formula; system; functional; remark; result
polar orthorhombic Pca2₁ HfO2 with La on an Hf site paired with a vacant O site at the 180° domain wall on (100); tetragonal order retained and polar layers in registry across the DW, defect charge +1, sites (0, 0, 0) and (0.25, -0.25, 0.25) of the nonpolar reference cell, O site coordination 3, 1 pair/51 Å² of DW, DW propagation by intra-tetrahedral O displacement; r2SCAN on r2SCAN+rVV10 geometries; "not checked against measurements; depends on the cell's width"; domain-wall motion barrier without the defect, for the same wall area 0.321 eV
hydroxylated (0001) surface of hexagonal La2O3 with 10.0 OH groups per nm²; reaction OH* + EtSH → SEt* + H2O (surface group's replacement), surface cell area 1.20 nm²; r2SCAN+rVV10; "not checked against measurements; a barrierless path may exist; a higher saddle may lie on the way; a lower path may exist; the product isn't quite the equation's; the saddle covers only a later part of the step"; "Ea from an intermediate 0.07 eV; ETS relative to separated reactants -0.83 eV; backward barrier from an intermediate 0.06 eV; energetic span δE, max(Ej − Ei) with state j after state i, desorption included 0.68 eV"
wurtzite-type Al0.75Sc0.25N with zinc substituted on 4.17% and hafnium on 4.17% of the cation sites; unstressed, disorder represented by a single Al32Sc12Hf2Zn2N48 quasirandom cell; DFT (r2SCAN); the same calculation in r2SCAN+rVV10 missed its lab check; "ion-clamped dielectric constant perpendicular to c 4.97; electronic contribution-only relative permittivity ε∞,33, 3 ∥ c 5.21"
α-cristobalite SiO2(101) with 4.9 single silanols per nm²; "etch step (*CH2)(*O)2SiF + H(g) → (*O)2SiF• + *CH3 (H• breaking the Si-C back bond, from the C side; CH2 in place of one of the site's O neighbours), 1.63 nm² cell"; transition-state theory on r2SCAN+rVV10; "this method missed its lab check on barriers; semilocal DFT tends to lower or remove radicals' barriers"; "log10 of the rate per empty site in s⁻¹ for gas-phase reactant at 1 Torr crossing the barrier at 25 °C -15.5; log10 of the rate per empty site in s⁻¹ for gas-phase reactant at 1 Torr crossing the barrier at 250 °C -6.7; log10 of the rate per empty site in s⁻¹ for gas-phase reactant at 1 Torr crossing the barrier at 600 °C -2.0"
regular Si-Si bond with added 2 H near the interface of SiO2 on Si(001); 0.2 Å deep in a-SiO2, measured from interface 2; HISS; "one site in one model; one charge is only metastable; the passivant doesn't stay bonded at the defect; the defect moves or rebonds away from this site; the same calculation in HSE06 missed its lab check"; thermodynamic charge-state transition energy (+1/0) from the top of the silicon valence band -1.06 eV
an adlayer of atomic Co on Co/Si-terminated CoSi2(110); 1.21 nm² cell; r2SCAN+rVV10//rev-vdW-DF2; "not checked against measurements; may include the slab's own magnetism"; average formation energy per adsorbate at a coverage of 23.9 nm⁻², relative to bulk Co 0.14 eV
Si (silicon); sulfur-carbon pair (S_Si–C_i), charge +1, spin 1/2, about Cs symmetry, nucleus: Si with 4 Si at 2.35 to 2.36 Å, 3.37 Å from the atom with the most spin, mean of 2 alike; r2SCAN on HSE06 geometries; the isotropic part lacks core polarization; "Si-29 contact hyperfine constant -19.5 MHz; anisotropic HF interaction constant b for ²⁹Si (defined by A∥ = a + 2b) -4.68 MHz"
Al(N(CH3)2)Cl2* → Al(N(CH3)2)Cl* + Cl* on the Al/Co-terminated CoAl(110) surface; -; optB88-vdW//rev-vdW-DF2; this method puts whole depositions too far uphill; reaction energy relative to isolated adsorbed species, without coadsorbate interactions -0.20 eV